First-principles data

## MnNiSn [Cmcm]
DFT (PBEsol) results
ν_H: 0.332
aggregate compressional wave velocity V_P: 4.716 km s⁻¹
transverse elastic wave velocity in the polycrystal: 2.366 km s⁻¹
θ_D^el: 325.1 K

## CuAgPtCo [Pmm2, #25], keeping the CoNiAgCu lattice
r2SCAN meta-GGA results
ν_H: 0.382
aggregate compressional wave velocity V_P: 5.191 km s⁻¹
transverse elastic wave velocity in the polycrystal: 2.265 km s⁻¹
θ_D^el: 326.6 K

## Rh3TaB [Pm-3m, #221], keeping the HfRh3B lattice
r2SCAN meta-GGA results
ν_H: 0.443

## NiAu7 [I4/mmm]
EAM (force field) results
remark: doubtful
ν_H: 0.407
aggregate compressional wave velocity V_P: 3.419 km s⁻¹
transverse elastic wave velocity in the polycrystal: 1.351 km s⁻¹
θ_D^el: 179.7 K